Simulation summary

| compound | space group | case | functional | remark | result |
|---|---|---|---|---|---|
| GaP | F-43m, cubic | Ga recoil, bonded to 4 P, 144-atom cell at 0 K, kicked about 3° off [-1-1-1], 68° from pointing at a bonded neighbour, on a line that passes 2.1 Å from the P atom 4.0 Å ahead, one trajectory after a recoil of 9.95 eV | r2SCAN molecular dynamics | - | recoil atom displacement after 5.15 fs 0.27 Å; recoil atom displacement after 9.52 fs 0.49 Å; recoil atom displacement after 11.76 fs 0.60 Å; recoil atom displacement after 18.68 fs 0.94 Å; recoil atom displacement after 25.96 fs 1.27 Å; recoil atom displacement after 39.29 fs 1.83 Å |
| GaInO$_{4}$Zn | - | O recoil, layered, Ga/Zn-ordered structure, axes b < a < c, bonded to 2 Ga and 2 Zn, 182-atom cell at 0 K, kicked along [0.08 1 0.03], 40° from pointing at a bonded neighbour, on a line that passes 0.6 Å from the O atom 3.2 Å ahead, one trajectory after a recoil of 17.2 eV | r2SCAN molecular dynamics | may be off, as a trajectory didn't conserve energy well | recoil atom displacement after 3.12 fs 0.44 Å; recoil atom displacement after 3.91 fs 0.55 Å; recoil atom displacement after 5.5 fs 0.76 Å; recoil atom displacement after 8.91 fs 1.15 Å; recoil atom displacement after 12.76 fs 1.54 Å; recoil atom displacement after 18.79 fs 2.10 Å |
| BN | - | recoiling B atom, hexagonal BN structure, bonded to 3 N, 192-atom cell at 0 K, at r2SCAN+rVV10's lattice, kicked along [1 -0.49 -0.51 -0.02], 31° from pointing at a bonded neighbour, on a line that passes 0.1 Å from the B atom 2.5 Å ahead, one trajectory after a recoil of 67.5 eV | r2SCAN molecular dynamics | - | recoil atom displacement after 2.28 fs 0.75 Å; recoil atom displacement after 2.97 fs 0.95 Å; recoil atom displacement after 4.51 fs 1.35 Å; recoil atom displacement after 7.01 fs 1.91 Å; recoil atom displacement after 10.26 fs 2.14 Å; recoil atom displacement after 15.11 fs 2.01 Å |